Calculated properties

reaction Ir(EtCp)(cod)* + O* → Ir(cyclo[C(CH2CH2)CHCHCHCH])(cod)* + OH* on Ir(100), cod: 1,5-cyclooctadiene by rev-vdW-DF2 (remark: this method missed its lab check; a lower path, on which other bonds change too, may exist) → activation energy relative to the separately adsorbed reactants 0.93 eV
CH2C(O)CHCC + O → CHC(O)CHCC + OH reaction with all species adsorbed on Rh(100) by optB88-vdW//rev-vdW-DF2 (remark: the same calculation in rev-vdW-DF2 missed its lab check; the barrier may be too low, as DFT didn't follow the whole path) → activation energy relative to the separately adsorbed reactants 1.44 eV
ALD surface step H2O* + Br* → HBr* + OH* on Mo(321) with 6.3 nm⁻² of preadsorbed Br, A = 1.11 nm² by r²SCAN+rVV10//rev-vdW-DF2 (remark: the same calculation in rev-vdW-DF2 missed its lab check on clean surfaces' barriers; the saddle has no imaginary mode on a rigid slab; the saddle is mainly another motion than the bond's breaking) → activation energy relative to the separately adsorbed reactants 0.94 eV, transition-state energy relative to the separately adsorbed products 0.18 eV